{"compound": "iron tetraboride (FeB₄)", "space_group": "P4₂/nmc", "method": "HSE06 hybrid DFT", "theoretical min. direct gap [eV]": 2.58}
{"compound": "Mn₃NbO₈", "space_group": "P1", "method": "HSE06 hybrid DFT", "theoretical min. direct gap [eV]": 2.61, "ρ [g/cm³]": 5.39, "energy above the convex hull of competing phases [meV per atom]": 46}
{"compound": "Y₂CrO₅", "space_group": "Pnma", "method": "HSE06 hybrid DFT", "theoretical min. direct gap [eV]": 2.95, "theoretical E_g (with SOC) [eV]": 2.95}
{"compound": "RbPrCdSe₃", "space_group": "Cmcm", "method": "HSE06 hybrid DFT", "remark": "4f levels left out", "theoretical min. direct gap [eV]": 2.85}
{"compound": "GaAl₄As₅", "space_group": "I-4", "method": "HSE06 hybrid DFT", "theoretical min. direct gap [eV]": 2.55, "theoretical E_g (with SOC) [eV]": 1.96}
{"compound": "BaSrSiO₃(CN₂)", "space_group": "R3c", "method": "PBE0", "theoretical min. direct gap [eV]": 5.53, "theoretical E_g (with SOC) [eV]": 5.50, "ρ [g/cm³]": 3.64, "energy above the convex hull of competing phases [meV per atom]": 13}
{"compound": "BeIn₂S₄", "space_group": "Pnma", "method": "HSE06 hybrid DFT", "theoretical min. direct gap [eV]": 2.09}
{"compound": "Zn2GeSiN4", "space_group": "I-4", "method": "HSE06 hybrid DFT", "theoretical min. direct gap [eV]": 3.99, "theoretical E_g (with SOC) [eV]": 3.97}
{"compound": "SnSiO₄", "space_group": "P-1", "method": "HSE06 hybrid DFT", "theoretical min. direct gap [eV]": 3.35}
{"compound": "Sb2S3", "space_group": "R-3m", "method": "HSE06 hybrid DFT", "theoretical min. direct gap [eV]": 0.78, "experiment": "Sb2S3 (Pnma): smallest direct gap 1.72 eV (single crystal, direct, optical absorption)"}
{"compound": "HgGa₂SiAs₄", "space_group": "I-42m", "method": "HSE06 hybrid DFT", "theoretical min. direct gap [eV]": 1.00, "theoretical E_g (with SOC) [eV]": 0.90}
{"compound": "MgScAlTiO6", "space_group": "R3", "method": "HSE06 hybrid DFT", "theoretical min. direct gap [eV]": 5.48}
{"compound": "La₃CI₆", "space_group": "P-1", "method": "HSE06 hybrid DFT", "theoretical min. direct gap [eV]": 0.96}
{"compound": "HgGa₂GeAs₄", "space_group": "I-42m", "method": "HSE06 hybrid DFT", "theoretical min. direct gap [eV]": 0.43, "ρ [g/cm³]": 6.14}
{"compound": "Mg₂AsI₆Br", "space_group": "P-1", "method": "HSE06 hybrid DFT", "theoretical min. direct gap [eV]": 3.33, "theoretical E_g (with SOC) [eV]": 3.14, "ρ [g/cm³]": 4.09, "energy above the convex hull of competing phases [meV per atom]": 27}
{"compound": "Cu₂HfTe₃", "space_group": "C2/m", "method": "HSE06 hybrid DFT", "theoretical min. direct gap [eV]": 0.72}
{"compound": "Na₃Al₂V₃O₁₂", "space_group": "Ia-3d", "method": "HSE06 hybrid DFT", "theoretical min. direct gap [eV]": 4.93}
{"compound": "RbMgBO₃", "space_group": "P2₁3", "method": "HSE06 hybrid DFT", "theoretical min. direct gap [eV]": 6.34}
{"compound": "Al6TeO12", "space_group": "P-1", "method": "HSE06 hybrid DFT", "theoretical min. direct gap [eV]": 4.40, "theoretical E_g (with SOC) [eV]": 4.40, "ρ [g/cm³]": 4.57, "energy above the convex hull of competing phases [meV per atom]": 67}
{"compound": "RbHf6(CN2)2F21", "space_group": "C2/m", "method": "r2SCANh", "theoretical min. direct gap [eV]": 4.85, "ρ [g/cm³]": 5.07}
{"compound": "NaPrSnSe3", "space_group": "Imm2", "method": "HSE06 hybrid DFT", "remark": "4f levels left out", "theoretical min. direct gap [eV]": 1.95, "theoretical E_g (with SOC) [eV]": 1.63}
{"compound": "CaGa2O4", "space_group": "Pna21", "method": "HSE06 hybrid DFT", "theoretical min. direct gap [eV]": 4.87, "theoretical E_g (with SOC) [eV]": 4.86}
{"compound": "V3SbO10", "space_group": "Pc", "method": "HSE06 hybrid DFT", "theoretical min. direct gap [eV]": 3.10}
{"compound": "PbNd₂S₄", "space_group": "I-42d", "method": "HSE06 hybrid DFT", "remark": "4f levels left out", "theoretical min. direct gap [eV]": 2.97}